LDA predicts that rhombohedral Ta$_{3}$Mo$_{3}$Pt$_{2}$ (R32, No. 155) (remark: doubtful) has a ΔH$_{mix}$ relative to Mo$_{3}$Pt (Pm-3n) and Ta$_{3}$Pt (Pm-3n) of -50.08 meV per atom.